Computed values

Calculations on the gas-phase reaction W(CH3O)Br4 + CH3OH → W(CH3O)2Br3 + HBr with r2SCAN-D4//ωB97X-D3(BJ) (remark: the same calculation in ωB97M-V missed its lab check on transition metals' reaction enthalpies; strong spin-orbit coupling is left out) yield a reaction enthalpy at 298 K of -32.5 kJ/mol.